Simulation summary

crystal & space group & system & method & remark & result \\
\hline
Al2LiPd & Fm-3m & r2SCAN structure & PBEsol + Boltzmann transport with a constant mean free path & not checked against measurements & orbital contribution to the transverse MR ratio (3-axis avg., B·λ = 100 T·nm) 0.85 %; orbital contribution to the transverse MR ratio (3-axis avg., B·λ = 1000 T·nm) 19 %; three-axis-averaged longitudinal orbital magnetoresistance at Bλ = 100 T·nm 0.37 %; three-axis-averaged longitudinal orbital magnetoresistance at Bλ = 1000 T·nm 15 % \\
aqueous cleavage of the Si-Si bond of SiH2(OH)-SiH2CH3 (a cluster model of carbon-doped silicon) by water & - & 3 further explicit waters, in pure water, direct path with no adduct & ωB97M-V/C-PCM//B3LYP-D4 & this method missed its lab check; the change with temperature is unreliable & log10 of the per-bond transition state theory rate in s⁻¹ at 80 °C in pure H2O -8.7; log10 of the per-bond transition state theory rate in s⁻¹ at 160 °C in pure H2O -6.1 \\
amorphous InZnO_x (In/Zn = 1/1) & - & 90 O atoms, defect-free, quenched sample 4 & r2SCAN with semicore states & such values missed their lab check; a learned potential made the glass & average magnitude of the ¹⁷O quadrupole coupling constant C_Q over all O atoms 2.56 MHz; magnitude of the ¹⁷O quadrupole coupling constant C_Q averaged over the 13 atoms with 3 metal nearest neighbors 4.13 MHz; magnitude of the ¹⁷O quadrupole coupling constant C_Q averaged over the 73 atoms with 4 metal nearest neighbors 2.29 MHz; magnitude of the ¹⁷O quadrupole coupling constant C_Q averaged over the 4 atoms with 5 metal nearest neighbors 2.27 MHz \\
bare Ru(0001) & - & (1-ethyl-1,4-cyclohexadiene)(ethylbenzene)ruthenium adsorbed, 1.01 nm² cell & transition-state theory on rev-vdW-DF2//r2SCAN+rVV10 & this method missed its lab check on desorption; crowded by its periodic images; the adsorbed molecule has a nearly broken bond & activation energy for molecular desorption from the Arrhenius equation at 250 °C 2.93 eV; lg(k_des/s⁻¹), molecular desorption, T = 150 °C -16.3; lg(k_des/s⁻¹), molecular desorption, T = 250 °C -9.6; lg(k_des/s⁻¹), molecular desorption, T = 350 °C -5.1; lg(k_des/s⁻¹), molecular desorption, T = 450 °C -1.9 \\
elementary step Al(CH3)Cl* + * → Al(CH3)* + Cl* on RuAl(100) with Al termination & - & - & rev-vdW-DF2 & this method missed its lab check & energy barrier for the surface reaction from the adsorbed initial state 0.58 eV \\
S at the Σ7 (321)[-111] symmetric tilt grain boundary in fcc Cu & - & one solute atom per 0.96 nm² & r2SCAN meta-GGA & not checked against measurements & ΔE_seg,FS from substitutional bulk Cu, minimum-energy site on either fracture surface, negative if bound -2.56 eV \\
zincblende GeSi & F-43m & Mn_Ge & r2SCAN with HSE06 band edges & less sure for a partly filled d or f shell; a charge may not be stable; this method missed its lab check & (+1/0) charge transition level above the VBM 0.04 eV; (+1/0) charge transition level below the CBM 1.05 eV; (-1/-2) charge transition level above the VBM 1.02 eV; (-1/-2) charge transition level below the CBM 0.07 eV \\
Ge & Fd-3m & (111) coherent twin boundary, under 2% compressive biaxial strain in the plane & HSE06 on r2SCAN geometries & not checked against measurements & fault energy per unit area 22.4 mJ/m² \\
cluster of 3 Zn atoms on the bare AlN(10-10) surface & - & unreacted with the surface & rev-vdW-DF2 & the same calculation in r2SCAN+rVV10 missed its lab check; the flat form isn't level & energy of the heaped or upright form less the flat-lying form 0.30 eV \\
amorphous GaZnO_x (Ga/Zn = 1/2) & - & Zn atom (neighbours O at 1.92, 1.92, 2.02 and 2.32 Å; nearest metal Ga at 2.87 Å; 2.09 Å from the defect) at an O vacancy (charge +1; the missing O was bonded to 4 Zn; nearest metals Zn at 1.7 Å, Zn at 2.1 Å, Zn at 2.1 Å, Zn at 2.6 Å and Zn at 3.2 Å) & HSE06 on r2SCAN geometries & not checked against measurements; a learned potential made the glass; the isotropic part lacks core polarization; this form is never the stable one in HSE06 & ⁶⁷Zn isotropic hf coupling 15.4 MHz; smallest-magnitude principal value of the ⁶⁷Zn hyperfine tensor 10.0 MHz; principal ⁶⁷Zn hyperfine coupling constant of intermediate magnitude 14.8 MHz; principal ⁶⁷Zn hyperfine coupling constant of largest magnitude 21.4 MHz \\
CClLa2 & R-3m & r2SCAN structure & r2SCAN+SOC & - & ρ₀λ product along a (constant mean free path approximation) 15.9 ×10⁻¹⁶ Ω m²; resistivity–mean free path product for transport along c, constant-λ approximation 77.4 ×10⁻¹⁶ Ω m²; resistivity × mean free path (constant MFP, based on direction-averaged conductivity) 21.6 ×10⁻¹⁶ Ω m² \\
diamond cubic Si & Fd-3m & Nb on Si's site, in its lowest form at each charge & HSE06 hybrid DFT & - & defect level E(0/-1) − Ev, hydrostatic strain with ΔV/V₀ = -1.5% 0.633 eV; defect level E(0/-1) − Ev, hydrostatic strain with ΔV/V₀ = +1.5% 0.638 eV; Ev-referenced 0/-1 charge-state transition energy at -2% biaxial strain in the (001) plane, most favourable orientation 0.626 eV; Ev-referenced 0/-1 charge-state transition energy at +2% biaxial strain in the (001) plane, most favourable orientation 0.523 eV; ε(0/-1) − E_VBM for the lowest-energy orientation under [110] uniaxial stress at -1% strain 0.584 eV; ε(0/-1) − E_VBM for the lowest-energy orientation under [110] uniaxial stress at +1% strain 0.608 eV \\